According to r2SCAN, Ce1 N4 Pa1 Sr2 (P2/m, #10) has a calculated band gap E_g of 0.00 eV.
According to HSE06, laitakarite (Bi4Se3) (R-3m) has a calculated band gap E_g of 0.00 eV.
At the HSE06 level, Ca6 Cu3 N5 (P42mc, #105) shows a calculated band gap E_g of 1.95 eV.
At the r2SCAN+rVV10 level, Ba3 P4 Sn2 (P21/c, #14) shows a calculated band gap E_g of 1.08 eV.
At the r2SCAN+rVV10 level, At1 Te1 Y1 (Pmmn, #59) shows a calculated band gap E_g of 1.60 eV.
According to r2SCAN+U, Co1 F6 Ti1 (R-3, #148) has a calculated band gap E_g of 3.04 eV.
According to r2SCAN, Cu1 F8 Na1 Tl2 (P-1, #2) has a calculated band gap E_g of 0.00 eV.
At the r2SCAN level, K4AuO4 (I4/m) shows a calculated band gap E_g of 0.12 eV.
According to r2SCAN, KBa3RuO6 (R-3c) has a calculated band gap E_g of 1.61 eV.
At the r2SCAN level, AgNi5Se8 (F-43m) shows a calculated band gap E_g of 0.00 eV.
At the r2SCAN+rVV10 level, Au1 Pb1 Rb1 S2 (Cmme, #67) shows a calculated band gap E_g of 0.51 eV.
According to HSE06, Na2Ni(PO4)F (P21/c) has a calculated band gap E_g of 5.60 eV.
According to HSE06, Ni2 Pd3 (C2/c, #15) has a calculated band gap E_g of 0.00 eV.
At the HSE06 level, Ac1 O6 Rb3 Sb2 (P-3m1, #164) shows a calculated band gap E_g of 4.04 eV.
According to r2SCAN, Cu1 Pd4 Sb3 Sr2 (P-4m2, #115) has a calculated band gap E_g of 0.00 eV.
At the HSE06 level, Ni1 Pd1 (Cmcm, #63) shows a calculated band gap E_g of 0.00 eV.